compound	space group	functional	mean atomic volume [A^3/atom]
Au2HgSiTe4	I-42m	r2SCAN+SOC	31